1. V/Cu(110) (single adatom): transition-state theory on PBEsol with r2SCAN+rVV10's prefactor (remark: the same calculation in r2SCAN+rVV10 missed its lab check on barriers; the adatom is metastable, as it's lower once it enters or rearranges the surface) hop frequency per pathway in the second easiest direction at 25 °C 2e-14 s⁻¹, hop frequency per pathway in the second easiest direction at 100 °C 3.9e-09 s⁻¹, hop frequency per pathway in the second easiest direction at 250 °C 0.0043 s⁻¹, hop frequency per pathway in the second easiest direction at 400 °C 9.7 s⁻¹
2. second transition state in the aqueous cleavage of the Si-N bond of Si(SiH3)2(NH2)-NHSiH3 (a cluster model of silicon-rich nitride) by HF, 3 further explicit waters, etchant at 1 mol/L, associative path; at this point: 2 H transfers: ωB97M-V/SMD//B3LYP-D4 Wiberg bond index of the Si–N bond to the leaving group 0.48, q_IAO(central Si) 0.98 e, partial charge on the leaving nitrogen from intrinsic atomic orbital analysis -1.03 e
3. single B adatom on bare Ti-terminated TiN(111): rev-vdW-DF2 (remark: not checked against measurements) E_ads (vs. isolated atom, negative = bound) -5.614 eV
4. AlN (wurtzite), Li content 2.08% and Si content 4.17% of cation sites, unstressed, one Al₄₅Si₂LiN₄₈ SQS, +P to −P along the lowest unconstrained path located, 48 f.u. switched: DFT-LDA (remark: not checked against measurements) ΔEsw (switching barrier) 88.9 meV per formula unit